ωB97M-V//r2SCAN+rVV10 gives the reaction Ga(TMEDA)* + 3 F* → Ga vacancy + GaF3(TMEDA)(g) (TMEDA = tetramethylethylenediamine) at a top Ga atom (originally bonded to 6 F) on GaF3(01-12) at its sixfold site (2.01 nm² cell) (remark: not checked against measurements) a desorption energy of the etch product of 5.44 eV.

HSE06-D3(BJ)//r2SCAN+rVV10 predicts that the reaction Al(CO)2* + 3 F* → Al vacancy + AlF3(CO)2(g) at a top Al atom (originally bonded to 6 F) on (01-12) surface of α-AlF3 at its hexacoordinate site (1.92 nm² cell) (remark: not checked against measurements; a state may be metastable) has a desorption energy of the etch product of 2.57 eV.